{"compound": "defect chalcopyrite cadmium thioaluminate", "space_group": "I-4", "method": "r²SCAN", "C16 [GPa]": 2.2}
{"compound": "Ta4WMo5", "space_group": "P4/mmm", "method": "r²SCAN", "C11 [GPa]": 433, "C12 [GPa]": 165, "C13 [GPa]": 162, "C33 [GPa]": 430, "C44 [GPa]": 78.6, "C66 [GPa]": 77.6}
{"compound": "BaLaCuTeSe2", "space_group": "Cmcm", "method": "r2SCAN+rVV10", "remark": "elastically unstable", "C11 [GPa]": 96.1, "C12 [GPa]": 29.0, "C13 [GPa]": 13.5, "C22 [GPa]": 47.5, "C23 [GPa]": 23.4, "C33 [GPa]": 74.0}
{"compound": "AgCuIn2S4", "space_group": "I-4", "method": "r²SCAN", "C11 [GPa]": 80.9, "C12 [GPa]": 57.7, "C13 [GPa]": 59.0, "C33 [GPa]": 85.0, "C44 [GPa]": 28.5, "C66 [GPa]": 30.1}
{"compound": "La3Mn2N5", "space_group": "Immm", "method": "r²SCAN", "C44 [GPa]": 119, "C55 [GPa]": 68.1, "C66 [GPa]": 78.6}
{"compound": "Zn6Ga2Al", "space_group": "P-1", "method": "r²SCAN", "C11 [GPa]": 108, "C12 [GPa]": 69.3, "C13 [GPa]": 57.1, "C22 [GPa]": 136, "C23 [GPa]": 78.2, "C33 [GPa]": 89.4}
{"compound": "CsNbSBr4", "space_group": "C2", "method": "r2SCAN+rVV10", "C46 [GPa]": -0.5}
{"compound": "La2CuS4", "space_group": "P21/m", "method": "r²SCAN", "C46 [GPa]": -0.8}